* La3BeInS7 (P63): r2SCAN (remark: without LO-TO splitting) top zone-centre optical mode 478 cm^-1
* Ag2IrF6 (#12): PBEsol+U (remark: has imaginary modes; without LO-TO splitting) top zone-centre optical mode 562 cm^-1
* Hg2GeO4 (Fddd): r2SCAN (remark: without LO-TO splitting) top zone-centre optical mode 782 cm^-1
* Cd3Mn2Te5 (#119): r2SCAN+rVV10 (remark: without LO-TO splitting) top zone-centre optical mode 198 cm^-1
* alpha-CsHF2 (#140): r2SCAN (remark: without LO-TO splitting) top zone-centre optical mode 1343 cm^-1
* Rb2PbCl6 (#225): r2SCAN+rVV10 (remark: without LO-TO splitting) top zone-centre optical mode 287 cm^-1
* BaNi2V2O8 (#148): r2SCAN+U (remark: without LO-TO splitting) top zone-centre optical mode 947 cm^-1
* AgCuCr2O4 (#187): r2SCAN+U (remark: without LO-TO splitting) top zone-centre optical mode 727 cm^-1
* Sr2Mg12Sn7 (#147): r2SCAN (remark: has imaginary modes; without LO-TO splitting) top zone-centre optical mode 269 cm^-1
* LaPdSn2 (#63): r2SCAN (remark: has imaginary modes; without LO-TO splitting) top zone-centre optical mode 206 cm^-1
* Mg2ScPN4 (#31): r2SCAN (remark: without LO-TO splitting) top zone-centre optical mode 897 cm^-1
* La2ZnCoO6 (#148): r2SCAN+U (remark: without LO-TO splitting) top zone-centre optical mode 654 cm^-1